Relaxed structures from a DFT study of SiHMe3 adsorbed on amorphous HfO2 with 6.7 F per nm²

They can include metastable forms and reference structures, such as a clean host or a free molecule. Learned potentials proposed many of the starting structures, and made any amorphous part.

A slab (C3F8H16Hf28O55Si), relaxed in r2SCAN+rVV10 with the first 49 atoms held:
111
Lattice="11.0452 0 0 -0.3012 10.8186 0 0 0 34" pbc="T T F"
H 3.936 6.808 5
O 4.146 7.473 5.655
H 0.503 1.544 6.021
H 2.618 3.776 6.006
O 1.034 0.885 6.479
O 1.971 3.436 6.627
H 6.892 8.544 6.691
O 1.544 9.102 6.869
O 9.528 8.735 7.066
Hf 3.057 7.979 7.209
H 4.377 10.627 7.22
O 2.018 6.307 7.3
O 4.565 9.685 7.311
O 6.901 8.257 7.61
Hf -0.088 9.996 7.559
O 10.165 4.413 7.75
Hf 2.333 1.742 7.914
O 4.261 1.958 7.916
Hf 1.026 4.792 7.981
H 6.879 6.044 7.958
O 9.872 0.572 8.287
O 6.962 5.309 8.578
O 7.571 2.533 8.751
Hf 8.725 8.243 8.782
O 1.72 0.124 8.932
Hf 5.617 9.168 9.042
O 1.548 3.061 9.13
Hf 8.717 4.309 9.109
O 3.958 7.954 9.117
Hf 5.618 2.347 9.356
O 9.403 6.454 9.389
O 10.53 9.066 9.431
O 5.564 0.263 9.567
Hf 8.797 1.012 9.78
O 7.66 9.826 9.836
O 0.983 5.385 9.872
O 5.046 4.194 9.951
O 6.887 7.56 9.973
O 9.74 2.813 10.215
Hf 6.206 5.764 10.69
O 1.466 8.172 10.661
Hf 0.733 10.249 10.7
Hf -0.152 6.857 10.828
Hf 0.517 3.438 10.92
O 7.726 4.499 10.956
O 4.279 2.079 11.061
O 6.846 1.814 11.203
Hf 3.387 7.977 11.179
O 5.192 9.052 11.168
O 9.964 0.178 11.25
O 0.982 1.5 11.356
O 4.18 6.146 11.361
O 10.297 5.04 11.612
O 2.765 10.187 11.583
Hf 5.177 0.325 11.653
Hf 4.036 3.958 11.816
O 9.402 8.118 11.824
Hf 7.384 8.713 11.756
O 2.047 4.096 12.195
O 6.863 6.839 12.39
Hf 7.391 3.186 12.601
O 6.7 10.456 12.552
O 5.775 4.406 12.654
O 0.41 9.888 12.732
O 0.404 6.851 12.935
Hf 10.734 1.058 12.986
O 2.975 8.084 13.238
O 8.798 1.769 13.268
O -0.043 3.139 13.262
O 4.427 0.133 13.538
O 3.799 2.733 13.543
Hf 10.306 5.125 13.597
Hf 2.224 10.105 13.747
O 8.319 4.726 13.759
Hf 10.119 8.607 13.772
O 7.869 8.648 13.939
O 1.534 1.171 14.032
O 6.413 1.93 13.985
Hf 1.921 3.294 14.134
Hf 7.796 0.282 14.226
Hf 7.495 6.594 14.244
O 9.516 10.517 14.346
O 3.314 5.156 14.39
Hf 1.909 6.853 14.408
O 9.491 6.809 14.629
F 5.479 7.103 14.77
Hf 4.637 1.594 14.917
O 0.853 5.024 14.851
O 0.95 8.603 14.873
F 3.342 0.005 15.64
F 6.291 0.148 15.682
H 8.445 1.615 15.826
F 5.231 3.507 15.806
Hf 4.642 5.483 15.782
F 2.888 2.626 15.874
F 6.79 5.555 15.928
F 3.181 7.046 16.059
H 0.34 1.571 16.305
H 10.786 3.231 16.58
C 10.801 2.21 16.974
H 9.459 9.982 17.113
Si 9.079 1.54 17.196
F 4.247 5.279 17.627
H 7.777 10.137 17.672
C 8.777 10.573 17.728
H 7.894 3.617 17.816
H 0.29 2.246 17.927
C 7.988 2.618 18.247
H 6.984 2.198 18.33
H 9.114 10.49 18.765
H 8.392 2.721 19.257

A slab (C3F8H16Hf28O55Si), relaxed in r2SCAN+rVV10 with the first 49 atoms held:
111
Lattice="11.0452 0 0 -0.3012 10.8186 0 0 0 34" pbc="T T F"
H 3.936 6.808 5
O 4.146 7.473 5.655
H 0.503 1.544 6.021
H 2.618 3.776 6.006
O 1.034 0.885 6.479
O 1.971 3.436 6.627
H 6.892 8.544 6.691
O 1.544 9.102 6.869
O 9.528 8.735 7.066
Hf 3.057 7.979 7.209
H 4.377 10.627 7.22
O 2.018 6.307 7.3
O 4.565 9.685 7.311
O 6.901 8.257 7.61
Hf -0.088 9.996 7.559
O 10.165 4.413 7.75
Hf 2.333 1.742 7.914
O 4.261 1.958 7.916
Hf 1.026 4.792 7.981
H 6.879 6.044 7.958
O 9.872 0.572 8.287
O 6.962 5.309 8.578
O 7.571 2.533 8.751
Hf 8.725 8.243 8.782
O 1.72 0.124 8.932
Hf 5.617 9.168 9.042
O 1.548 3.061 9.13
Hf 8.717 4.309 9.109
O 3.958 7.954 9.117
Hf 5.618 2.347 9.356
O 9.403 6.454 9.389
O 10.53 9.066 9.431
O 5.564 0.263 9.567
Hf 8.797 1.012 9.78
O 7.66 9.826 9.836
O 0.983 5.385 9.872
O 5.046 4.194 9.951
O 6.887 7.56 9.973
O 9.74 2.813 10.215
Hf 6.206 5.764 10.69
O 1.466 8.172 10.661
Hf 0.733 10.249 10.7
Hf -0.152 6.857 10.828
Hf 0.517 3.438 10.92
O 7.726 4.499 10.956
O 4.279 2.079 11.061
O 6.846 1.814 11.203
Hf 3.387 7.977 11.179
O 5.192 9.052 11.168
O 9.938 0.182 11.271
O 0.972 1.487 11.339
O 4.183 6.145 11.364
Hf 5.167 0.324 11.649
O 10.288 5.048 11.601
O 2.77 10.189 11.582
Hf 4.033 3.957 11.822
O 9.398 8.119 11.822
Hf 7.387 8.708 11.75
O 2.05 4.093 12.198
O 6.864 6.836 12.39
O 6.705 10.46 12.539
Hf 7.392 3.185 12.602
O 5.777 4.398 12.662
O 0.407 9.883 12.728
O 0.398 6.858 12.93
Hf 10.733 1.058 12.988
O -0.042 3.144 13.196
O 2.975 8.081 13.232
O 8.801 1.782 13.33
O 4.441 0.123 13.544
O 3.79 2.731 13.553
Hf 10.302 5.128 13.583
Hf 2.228 10.105 13.744
O 8.316 4.726 13.761
Hf 10.12 8.608 13.771
O 7.86 8.655 13.934
O 1.555 1.156 13.993
O 6.416 1.923 13.991
Hf 1.897 3.28 14.148
Hf 7.786 0.258 14.207
Hf 7.49 6.594 14.245
O 3.312 5.153 14.393
Hf 1.908 6.853 14.403
O 9.514 10.513 14.354
O 9.485 6.811 14.623
O 0.849 5.037 14.828
F 5.474 7.104 14.766
Hf 4.636 1.599 14.915
O 0.951 8.605 14.871
F 3.349 0.008 15.64
F 6.352 0.15 15.698
H 0.207 2.57 15.653
F 5.234 3.509 15.801
Hf 4.634 5.482 15.782
F 2.895 2.62 15.886
F 6.784 5.559 15.928
H 8.464 2.417 16.083
F 3.178 7.053 16.053
H 8.938 0.737 16.543
C 8.967 1.795 16.83
Si 10.777 2.27 17.045
H 0.353 10.806 16.994
H 10.406 4.657 17.583
F 4.189 5.251 17.614
C 0.712 0.832 17.686
H 1.765 1.094 17.794
H 8.4 1.879 17.76
C -0.064 3.839 18.022
H 0.986 4.143 18.04
H 0.335 0.505 18.659
H 10.65 3.708 19.054

A slab (C3F8H16Hf28O55Si), relaxed in r2SCAN+rVV10 with the first 49 atoms held:
111
Lattice="11.0452 0 0 -0.3012 10.8186 0 0 0 34" pbc="T T F"
H 3.936 6.808 5
O 4.146 7.473 5.655
H 0.503 1.544 6.021
H 2.618 3.776 6.006
O 1.034 0.885 6.479
O 1.971 3.436 6.627
H 6.892 8.544 6.691
O 1.544 9.102 6.869
O 9.528 8.735 7.066
Hf 3.057 7.979 7.209
H 4.377 10.627 7.22
O 2.018 6.307 7.3
O 4.565 9.685 7.311
O 6.901 8.257 7.61
Hf -0.088 9.996 7.559
O 10.165 4.413 7.75
Hf 2.333 1.742 7.914
O 4.261 1.958 7.916
Hf 1.026 4.792 7.981
H 6.879 6.044 7.958
O 9.872 0.572 8.287
O 6.962 5.309 8.578
O 7.571 2.533 8.751
Hf 8.725 8.243 8.782
O 1.72 0.124 8.932
Hf 5.617 9.168 9.042
O 1.548 3.061 9.13
Hf 8.717 4.309 9.109
O 3.958 7.954 9.117
Hf 5.618 2.347 9.356
O 9.403 6.454 9.389
O 10.53 9.066 9.431
O 5.564 0.263 9.567
Hf 8.797 1.012 9.78
O 7.66 9.826 9.836
O 0.983 5.385 9.872
O 5.046 4.194 9.951
O 6.887 7.56 9.973
O 9.74 2.813 10.215
Hf 6.206 5.764 10.69
O 1.466 8.172 10.661
Hf 0.733 10.249 10.7
Hf -0.152 6.857 10.828
Hf 0.517 3.438 10.92
O 7.726 4.499 10.956
O 4.279 2.079 11.061
O 6.846 1.814 11.203
Hf 3.387 7.977 11.179
O 5.192 9.052 11.168
O 9.954 0.185 11.264
O 0.984 1.502 11.349
O 4.184 6.147 11.361
O 10.293 5.047 11.61
O 2.783 10.201 11.585
Hf 5.152 0.31 11.657
Hf 7.387 8.71 11.736
Hf 4.028 3.966 11.798
O 9.411 8.12 11.806
O 2.043 4.123 12.18
O 6.857 6.84 12.391
O 6.686 10.445 12.517
Hf 7.376 3.161 12.628
O 5.766 4.377 12.657
O 0.427 9.9 12.723
O 0.398 6.863 12.933
Hf 10.745 1.075 12.991
O -0.043 3.158 13.242
O 2.968 8.1 13.233
O 8.814 1.793 13.329
O 3.772 2.768 13.53
O 4.448 0.134 13.579
Hf 10.285 5.135 13.592
O 8.296 4.743 13.757
Hf 10.137 8.613 13.756
Hf 2.225 10.119 13.757
O 7.895 8.678 13.897
O 1.538 1.201 14.025
O 6.426 1.852 14.095
Hf 1.9 3.333 14.119
Hf 7.854 0.185 14.185
Hf 7.497 6.618 14.245
O 9.569 10.518 14.345
O 3.298 5.22 14.38
Hf 1.896 6.868 14.401
O 9.487 6.826 14.621
F 5.477 7.169 14.738
O 0.832 5.038 14.845
Hf 4.594 1.662 14.913
O 0.954 8.627 14.867
F 3.298 0.031 15.639
F 5.213 3.631 15.679
Hf 4.627 5.569 15.77
F 2.84 2.711 15.868
F 6.777 5.646 15.945
F 6.654 10.718 15.896
F 3.163 7.111 16.059
H 5.123 1.439 16.928
F 4.231 5.3 17.612
H 3.849 9.459 17.608
H 5.594 9.556 17.895
H 2.372 1.139 18.089
Si 4.813 0.909 18.322
C 4.617 9.876 18.26
H 3.091 2.636 18.696
C 3.128 1.547 18.762
H 7.15 1.352 18.998
C 6.167 1.686 19.334
H 6.129 2.774 19.265
H 4.472 9.464 19.263
H 2.874 1.256 19.784
H 6.06 1.413 20.387

A slab (C3F8H16Hf28O55Si), relaxed in r2SCAN+rVV10 with the first 49 atoms held:
111
Lattice="11.0452 0 0 -0.3012 10.8186 0 0 0 34" pbc="T T F"
H 3.936 6.808 5
O 4.146 7.473 5.655
H 0.503 1.544 6.021
H 2.618 3.776 6.006
O 1.034 0.885 6.479
O 1.971 3.436 6.627
H 6.892 8.544 6.691
O 1.544 9.102 6.869
O 9.528 8.735 7.066
Hf 3.057 7.979 7.209
H 4.377 10.627 7.22
O 2.018 6.307 7.3
O 4.565 9.685 7.311
O 6.901 8.257 7.61
Hf -0.088 9.996 7.559
O 10.165 4.413 7.75
Hf 2.333 1.742 7.914
O 4.261 1.958 7.916
Hf 1.026 4.792 7.981
H 6.879 6.044 7.958
O 9.872 0.572 8.287
O 6.962 5.309 8.578
O 7.571 2.533 8.751
Hf 8.725 8.243 8.782
O 1.72 0.124 8.932
Hf 5.617 9.168 9.042
O 1.548 3.061 9.13
Hf 8.717 4.309 9.109
O 3.958 7.954 9.117
Hf 5.618 2.347 9.356
O 9.403 6.454 9.389
O 10.53 9.066 9.431
O 5.564 0.263 9.567
Hf 8.797 1.012 9.78
O 7.66 9.826 9.836
O 0.983 5.385 9.872
O 5.046 4.194 9.951
O 6.887 7.56 9.973
O 9.74 2.813 10.215
Hf 6.206 5.764 10.69
O 1.466 8.172 10.661
Hf 0.733 10.249 10.7
Hf -0.152 6.857 10.828
Hf 0.517 3.438 10.92
O 7.726 4.499 10.956
O 4.279 2.079 11.061
O 6.846 1.814 11.203
Hf 3.387 7.977 11.179
O 5.192 9.052 11.168
O 9.94 0.182 11.268
O 0.974 1.488 11.342
O 4.183 6.145 11.364
Hf 5.165 0.323 11.65
O 10.288 5.048 11.601
O 2.769 10.19 11.581
Hf 4.034 3.957 11.823
O 9.398 8.119 11.822
Hf 7.386 8.709 11.752
O 2.05 4.093 12.197
O 6.863 6.835 12.389
O 6.703 10.459 12.544
Hf 7.391 3.184 12.602
O 5.778 4.398 12.663
O 0.408 9.884 12.728
O 0.399 6.859 12.928
Hf 10.731 1.058 12.988
O -0.043 3.144 13.2
O 2.979 8.085 13.232
O 8.799 1.78 13.329
O 4.436 0.124 13.544
O 3.788 2.728 13.551
Hf 10.304 5.127 13.584
Hf 2.224 10.104 13.746
O 8.319 4.723 13.763
Hf 10.12 8.605 13.769
O 7.859 8.649 13.936
O 1.545 1.161 14.005
O 6.415 1.924 13.993
Hf 1.899 3.28 14.145
Hf 7.783 0.259 14.212
Hf 7.491 6.592 14.244
O 9.511 10.507 14.344
O 3.32 5.153 14.388
Hf 1.913 6.852 14.399
O 9.486 6.808 14.624
O 0.857 5.039 14.822
F 5.476 7.102 14.77
Hf 4.633 1.596 14.917
O 0.953 8.601 14.867
F 3.341 0.007 15.641
F 6.334 0.147 15.694
H 0.155 2.622 15.706
F 5.236 3.505 15.803
Hf 4.638 5.479 15.781
F 2.892 2.623 15.883
F 6.787 5.555 15.929
H 8.347 2.258 16.006
F 3.176 7.046 16.055
H 9.095 0.678 16.492
C 8.906 1.718 16.779
H 9.666 4.868 16.999
Si 10.565 2.556 17.065
F 4.199 5.252 17.616
H 0.859 0.577 17.661
H 8.286 1.705 17.678
C 10.319 4.299 17.667
H 0.226 4.828 17.732
C 0.638 1.535 18.138
H 1.588 2.049 18.293
H 9.858 4.302 18.658
H 0.189 1.34 19.114
